Simulation summary

Calculations on ZrTiNbN₃ [I4mm] with PET-OMat-S (machine-learned potential) yield an incompressibility of 246 GPa.
With r²SCAN, we obtain for Pt₂AuAg₈(001) [C2/m] (12.2-Å-thick slab) a specific surface energy of 1.44 J/m^2.
With r²SCAN, we obtain for L12 MnPt₃(311) [Pm-3m] (4.7-Å-thick slab) an electron work function of 5.34 eV.
With r2SCAN+D3(BJ)-ATM, we obtain for the Fᵢ⁰ defect in Rb₄KF₅ [Immm] (30-atom supercell) a net spin magnetisation per cell of 1 μ_B and a max. atomic spin moment m_s of 0.507 μ_B.
Calculations on Cs₂NiH₄(100) [I4/mmm] (6.1-Å-thick slab) with PBEsol yield a CBM depth below vacuum of 1.37 eV.
Calculations on ScAgCuIn(110) [F-43m] (13.8-Å-thick slab) with HSE12 yield an electron work function of 4.13 eV.
Calculations on TiPdGe [P-6m2] with HSE06 yield a calculated energy band gap of 0.00 eV.
With LDA, we obtain for the (11-20) surface of RbGeVCl6 [P312] (9.8 Å film) an electron work function of 5.02 eV.
With r²SCAN, we obtain for PtAg₃(010) [C2/m] (8.5-Å-thick slab) (remark: doubtful) an electronic DOS in a window of about ±0.2 eV centered on the Fermi energy of 0.247 states/eV per atom.
With HSE06, we obtain for boron at the zinc position in a sheet of zinc molybdate (1 in 6) (remark: doubtful: it includes the strain energy of another functional's geometry) a substitution energy of -0.10 eV.
Calculations on Ir₄Pt₅(100) [I4/mmm] (8.2-Å-thick slab) with HSE06 (remark: doubtful: it includes the strain energy of another functional's geometry) yield a specific surface energy of 2.31 J/m^2.
With r²SCAN, we obtain for the In_Ni defect (site 2 of 2) in alpha-NiMoO₄ (1 of 4 replaced) a substitution energy of 0.24 eV.
Calculations on the Br_O defect (site 2 of 3) in Ruddlesden–Popper Sr₃Ti₂O₇ [I4/mmm] (1 of 14 replaced) with HSE06 yield a calculated widest gap in the density of states around E_F of 3.358 eV and a calculated electronic gap between occupied and empty levels of 0.000 eV. In experiments on undoped Sr3Ti2O7 (layered perovskite, I4/mmm), the band gap is 3.2 eV.
With LDA, we obtain for RbAgO₂ [Pmmm] a calculated energy band gap of 0.66 eV.
With EAM (force field), we obtain for FeCoPd₄Ni₁₀ [C2/m] a shear modulus (VRH average) of 40.69 GPa, a VRH Young's modulus of 112.5 GPa, a highest Γ-point phonon frequency of the simulation cell of 300.8 1/cm, a ΔH_mix relative to CoPd₂Ni₅ (Immm) and FePd₂Ni₅ (Immm) of -0.394 meV/atom, a ν_VRH of 0.382 and a v_L (polycrystal) of 4.738 km s⁻¹.
With N12-SX, we obtain for Li₂RaGeSe₄ [I-42m] a calculated E_g^dir of 2.505 eV.